We ran B2GP-PLYP-D3(BJ)//ωB97X-D3(BJ) on the gas-phase dissociative electron attachment e⁻ + GeH3(hmds) → GeH2(hmds)⁻ + H (hmds: bis(trimethylsilyl)amido) (remark: not checked against measurements) and found that its thermochemical threshold at 0 K is 1.52 eV.
We ran LAK on r²SCAN geometries on an O atom (bonded to 1 In and 2 Ga; 2.97 Å from the defect) at an O vacancy (charge +2; the missing O was bonded to 1 In and 2 Ga; nearest metals Ga at 2.4 Å, In at 2.5 Å, Ga at 3.4 Å, In at 3.4 Å and Ga at 3.4 Å) in amorphous multicomponent oxide with In, Ga and Zn cations in a mole ratio of 2:3:1 (remark: such values missed their lab check; a learned potential made the glass; includes a lasting rearrangement of the glass) and found that its electric quadrupole coupling constant C_Q of the O-17 nucleus is 4.14 MHz.
When the reaction BH2* + H* → BH* + H2(g) (elimination from an adsorbed fragment; the group's H leaves with the other site's H) at two neighbouring atoms of a step's edge (Si-BH2 and Si-H) on stepped Si(001)-(2×1) with nonrebonded SB steps, H-terminated except at the reaction site (4.73 nm² surface cell) is calculated with rev-vdW-DF2//r²SCAN+rVV10 (remark: not checked against measurements; a spin crossing wasn't calculated; other bonds change too; the path's product lies well above the lowest), the reverse barrier from the adsorbed products is 0.08 eV.
We ran r²SCAN with semicore states on an O atom (bonded to 2 In and 2 Zn at 1.98 to 2.35 Å) in amorphous multicomponent oxide with In, Ga and Zn cations in a mole ratio of 5:1:3 (pristine, quenched model 5) (remark: such values missed their lab check; a learned potential made the glass) and found that its electric quadrupole coupling constant C_Q of the O-17 nucleus is 2.88 MHz.